DFT results

HSE06 predicts that tetragonal Au2AlBS4 [I-4] has a theoretical band gap of 2.07 eV.
HSE06 gives rhombohedral Ba3Al3P5 [R-3c] a theoretical band gap of 2.12 eV.
r2SCAN gives tetragonal CaRhAl4Si2 [P4/mmm] a highest vibration at Γ, without the longitudinal shift of 452 cm⁻¹, a lowest optical vibration of 104 cm⁻¹ and a frequency of Ca in step with its own copies of 150.8 cm⁻¹.
r2SCAN gives cubic Cd2Nb2O7 [Fd-3m] a shear modulus of 86 GPa and a Young's modulus of 221 GPa.
HSE06+D3 predicts that chalcopyrite CuGaS2 [I-42d] has a theoretical least direct gap of 2.34 eV, a density of 4.50 g/cm³ and an energy above competing phases of -100 meV/atom. Measurements on CuGaS2 (I-42d) find a band gap of 2.5 eV (chalcopyrite) and a density of 4.29 g/cm³ (chalcopyrite).
r2SCAN gives TaCoNi2 [Pmmn] a net magnetic moment of 0.00 μB/atom.
B3LYP gives monoclinic Cu2CdGeTe2S2 [C2] a formation energy of -0.41 eV/atom.
r2SCAN+rVV10 gives orthorhombic Ba2SmInSe5 [Cmc21] a bulk modulus of 40 GPa.